When an N atom (bonded to 3 C, and to W of the surface; one of 2 alike) of intact adsorbed 1,3-dimethylimidazol-2-ylidene on uncovered (110) face of tungsten (coverage 0.88 per nm²) is calculated with PBEsol ΔSCF on r²SCAN+rVV10 geometries (remark: not checked against measurements), the core-level N 1s binding-energy shift (relative to N bonded to 3 C in gaseous IMe, after adding the adsorbate-free surface's work function) is -0.70 eV.

When an N atom (in a molecule with no bond to the surface; bonded to 2 C and Si; accepting an H bond from O) of intact adsorbed trimethyl(pyrrolidino)silane on a-SiO$_{2}$ with OH coverage of 4.1 nm⁻² (coverage 0.69 per nm²) is calculated with PBEsol ΔSCF on r²SCAN+rVV10 geometries (remark: not checked against measurements; one small patch, and a learned potential made the glass; the surface is metastable, as it has a lower form; at best metastable, as a reacted form is lower), the core-level N 1s binding-energy shift (relative to N bonded to 2 C and Si in gaseous SiMe3(NC4H8)) is 0.86 eV.